{"formula": "a-In-Ga-O (cation ratio In:Ga = 2:1)", "case": "In atom (bonded to 5 O and 1 H; to 7 O without the defect; 2.44 Å from the defect) at an O vacancy holding one H (charge +1; as H on metal; the missing O was bonded to 1 In and 2 Ga; nearest metals Ga at 1.9 Å, Ga at 2.5 Å, In at 2.6 Å, In at 2.9 Å and Ga at 3.6 Å)", "xc": "LAK on r²SCAN geometries", "remark": "such values missed their lab check, which had only other elements; a learned potential made the glass", "¹¹⁵In quadrupolar coupling constant C_Q [MHz]": 246}
{"formula": "amorphous In-Ga-Zn oxide (In:Ga:Zn = 1:3:2)", "case": "In atom (bonded to 6 O at 2.12 to 2.24 Å), defect-free, quenched sample 6", "xc": "DFT-r2SCAN", "remark": "such values missed their lab check, which had only other elements; a learned potential made the glass", "¹¹⁵In quadrupolar coupling constant C_Q [MHz]": 137, "η_Q": 0.73}
{"formula": "non-crystalline In–Ga–Zn oxide with [In]:[Ga]:[Zn] = 2:1:2", "case": "In atom (bonded to 6 O; 3.46 Å from the defect) at interstitial H (charge -1; as H on metal; nearest metals Ga at 1.6 Å, Ga at 1.9 Å, Zn at 3.1 Å, In at 3.1 Å and Ga at 3.4 Å)", "xc": "DFT-r2SCAN", "remark": "such values missed their lab check, which had only other elements; a learned potential made the glass; usually not the lowest form at this charge; includes a lasting rearrangement of the glass", "¹¹⁵In quadrupolar coupling constant C_Q [MHz]": 81, "η_Q": 0.65}
{"formula": "non-crystalline In–Ga–Zn oxide with [In]:[Ga]:[Zn] = 2:1:3", "case": "In atom (with a share of the trapped electrons; neighbours O at 2.23, 2.25, 2.32 and 2.40 Å; nearest metal Zn at 2.98 Å; 1.75 Å from the defect) at an O vacancy holding one H (charge -1; as H on metal; the missing O was bonded to 2 In and 2 Zn; nearest metals Zn at 1.5 Å, In at 1.7 Å, Zn at 2.1 Å, In at 2.5 Å and In at 3.5 Å)", "xc": "HSE06 on r²SCAN geometries", "remark": "such values missed their lab check, which had only other elements; a learned potential made the glass; it may ionize in a larger cell; metals trap two of the electrons, and in HSE06 such forms are almost never as stable as charge +1", "¹¹⁵In quadrupolar coupling constant C_Q [MHz]": -200, "η_Q": 0.23}